S-covered Ge(100) at 6.3 S atoms/nm², starting from the clean p(2×2) buckled-dimer surface, reaction S(g) → S(surface), 1.28 nm² supercell by rev-vdW-DF2//r2SCAN+rVV10 (remark: r2SCAN+rVV10 missed its lab check on metals; a rebuilt layer, which a real surface needn't reach) => mean differential reaction energy over the range from zero to this coverage -4.17 eV